{"compound": "NiSO4", "space_group": "Cmcm", "system": "temperature: 300", "method": "Boltzmann equation in the hybrid HSE06", "mean frequency-normalised phonon linewidth at room temperature from HSE06 Boltzmann transport [%]": 1.57, "wave-like tunneling fraction of κL at room temperature from the Boltzmann transport equation with HSE06 [%]": 3.08}
{"compound": "NiSeO4", "space_group": "Cmcm", "system": "temperature: 300", "method": "Boltzmann equation in the hybrid HSE06", "mean frequency-normalised phonon linewidth at room temperature from HSE06 Boltzmann transport [%]": 1.91, "wave-like tunneling fraction of κL at room temperature from the Boltzmann transport equation with HSE06 [%]": 3.07}
{"compound": "tetragonal BaO2", "space_group": "I4/mmm", "method": "Boltzmann equation in the hybrid HSE06", "mean frequency-normalised phonon linewidth at room temperature from HSE06 Boltzmann transport [%]": 28.19}
{"compound": "Ba2SrY2Cu2PtO10", "space_group": "C2/m", "system": "temperature: 300", "method": "Boltzmann equation in the hybrid HSE06", "mean frequency-normalised phonon linewidth at room temperature from HSE06 Boltzmann transport [%]": 2.31, "wave-like tunneling fraction of κL at room temperature from the Boltzmann transport equation with HSE06 [%]": 13.36}